Calculated properties

P63/mmc TaS2(0001) on I-42d CdSiAs2(110) by r2SCAN+rVV10 with HSE06 band edges (remark: this method failed a lab check: a barrier's change between two metals on one substrate) -> Schottky barrier height for electrons 1.05 eV, Schottky barrier height for holes 0.40 eV
YNiSb (110)/LaGaO₃ (001) stack by r2SCAN+rVV10 -> work of separation per unit area 1.72 J m-2, d_min (film–substrate) 2.12 Å, interfacial dipole 0.04 eV
amorphous HfO₂ on a Si substrate by r2SCAN with hybrid band edges, after melting in r2SCAN (remark: this method failed its lab check) -> conduction-edge offset (barrier for electrons) 1.695 eV, valence-edge offset (barrier for holes) 3.421 eV [expt.: the interface of Si with HfO2: conduction band offset = 2 eV (HfO2's edge is the higher, film, internal photoemission), valence band offset = 3.25 eV (Si's edge is the higher, film, XPS)]
PtGe (001)/HfTe₃ (001) stack by r2SCAN+rVV10 -> work of separation per unit area 0.81 J m-2, d_min (film–substrate) 2.71 Å, Φ(PtGe) − Φ(HfTe₃) -0.42 eV
Ag(001) on LaGaO3(120) (orthorhombic perovskite structure) by r2SCAN+rVV10 -> interfacial distance 1.75 Å
Fe(110) on WO3(−101) (monoclinic tungsten trioxide structure) by r2SCAN+rVV10 -> interfacial distance 1.34 Å
YSe deposited on AlN (0001) by r2SCAN with HSE06 band edges (remark: this method failed its lab check) -> Schottky barrier height for electrons 0.18 eV, Schottky barrier height for holes 5.43 eV
PdV on amorphous ZrO2 by r2SCAN with HSE06 band edges (remark: a learned potential made the glass; doubtful) -> Schottky barrier height for holes 3.669 eV
LiPd (101̄1)/ZnO (101̄0) stack by r2SCAN+rVV10 (remark: this method failed a lab check: work of separation) -> work of separation per unit area 1.65 J m-2
I-42d MgSiAs2(110) on I-42d AgGaSe2(110) by r2SCAN+rVV10 with dielectric-dependent hybrid r2SCAN band edges (remark: not checked against measurements) -> valence band offset (MgSiAs₂ relative to AgGaSe₂) 0.21 eV, conduction band offset (MgSiAs₂ relative to AgGaSe₂) 0.58 eV
YPb2 on AlN(000-1) by r2SCAN with HSE06 band edges (remark: this method failed its lab check) -> Schottky barrier height for electrons 2.52 eV, Schottky barrier height for holes 3.09 eV
single-layer GaS/Tl (0001) by r2SCAN+rVV10 with HSE06 band edges (remark: this method failed a lab check: a barrier's change between two contacts, against spectra) -> Schottky barrier height for electrons 0.314 eV, Schottky barrier height for holes 2.96 eV
amorphous Si₀.₈Zr₀.₂O₁.₄₅N₀.₃₆ on a GaN substrate by r2SCAN with hybrid band edges (remark: a learned potential made the glass) -> valence-edge offset (barrier for holes) 0.565 eV
P63/mmc Ti2AlN(0001) on Fm-3m Ba2MgWO6(111) by r2SCAN+rVV10 -> d_min (film–substrate) 2.02 Å, interfacial dipole 3.98 eV
Sb₂AsS₂ (201̄)/AgLaOS (001) stack by r2SCAN+rVV10 with HSE06 band edges -> valence band offset (Sb₂AsS₂ relative to AgLaOS) 0.33 eV, conduction band offset (Sb₂AsS₂ relative to AgLaOS) -1.45 eV
Ba₃P₄ (110)/CuFeO₂ (011̄2) stack by r2SCAN+rVV10 -> work of separation per unit area 0.98 J m-2, d_min (film–substrate) 2.46 Å, interfacial dipole -1.60 eV